DFT results

crystal  space group  system  method  result  measured
MgNiMn3O8  R-3m, No. 166  -  r²SCAN+U  ΔEf -1.94 eV per atom  -
Cd2OSe  I-42d, No. 122  -  DFT-r2SCAN  magnetic moment 0.00 μ_B/atom  -
Tl3V5O14  P31m, No. 157  -  DFT-r2SCAN  shear modulus of elasticity 22 GPa; E 56 GPa  -
CdInPSe  R3m, No. 160  -  DFT-r2SCAN  shear modulus of elasticity 24 GPa; E 64 GPa  -
Zr2Fe3Si(0001) surface  P6_3/mmc, No. 194  slab: large  learned potential, on a structure that it relaxed and DFT didn't  MLIP adsorption energy of F (MLIP-relaxed structure, no DFT relaxation) -2.33 eV  -
Ag8GeS6  Pna21  (100) surface  the study of adsorption in HSE06 (starting from r²SCAN's structures)  adsorption energy E_ads of CO calculated with the HSE06 hybrid functional -0.24 eV  -
Cd8Zn3OsTe12  P1, No. 1  -  DFT-r2SCAN  highest magnetic moment on any atom 1.06 Bohr magnetons; magnetization 0.00 T; energy change from FM to the most stable non-FM ordering -4 meV per magnetic atom  -
Fe3Pd8(113) surface  C2/m, No. 12  -  RPBE  E_ads(O) from RPBE 0.80 eV  -
Sr7Pa4TiF44  P1, No. 1  -  DFT-r2SCAN  mean atomic volume 16.2 A^3/atom  -
epsilon-bismuth oxide  -  -  r²SCANh  calculated minimum direct energy gap 3.29 eV; calculated E_gap with SO coupling 3.20 eV; density 8.52 g/cm³; decomposition energy (negative if stable) -46 meV/atom  Bi2O3 (P21/c): band gap 2.9 eV; Bi2O3 (α (bismite), P21/c): density 9.371 g/cm³ (X-ray); Bi2O3 (β, tetragonal, P-421c): band gap 2.58 eV
Ca4Mg3H14  P-62m  -  DD-RSH-CAM  calculated electronic band gap 5.30 eV  -
YSbS3  P2_1/c, No. 14  -  G0W0 from r²SCAN (with r²SCAN's spin-orbit coupling added)  minimum vertical band gap from one-shot GW with spin-orbit coupling 2.88 eV; lowest direct bandgap relative to the fundamental bandgap (one-shot GW with spin-orbit interaction) 0.55 eV  -
SrAg2Ga  Pnma, No. 62  -  DFT-r2SCAN  mean atomic volume 22.6 A^3/atom  -
SrWO4  P21/c  (11-1) surface  r²SCAN+rVV10  surface energy per unit area 0.69 J m⁻²  -
TiMo2  I4/mmm, No. 139  -  DFT-r2SCAN  shear modulus of elasticity 88 GPa; E 230 GPa  -
BaCd2O3  Pmmn, No. 59  neutral vacancy on the Cd sublattice (V_Cd)  DFT-r2SCAN  vacancy-induced change in total magnetic moment 0.48 Bohr magnetons  -